Computed values

clean (111) surface of iridium, surface Ir atom (bonded to 9 Ir, and to Br of the adsorbate; level with the adsorbate-free surface's top heavy atom; one of 3 alike) beside adsorbed atomic Br, coverage 0.98 per nm²; r2SCAN on r2SCAN+rVV10 geometries; Q_Bader of Ir (ground state): 0.00 e; Bader charge of Ir with the core hole (hole charge included): -0.15 e